crystal, symmetry, case, theory, remark, binding energy (positive if they attract) [eV]
copper (Cu), Fm3̄m, "Mn_Cu-N_i pair, 108-site cell, d_pair = 3.09 Å, 3 host neighbors in common, CN(N–Cu) = 6", RPBE on rescaled r²SCAN geometries, not checked against measurements, -0.002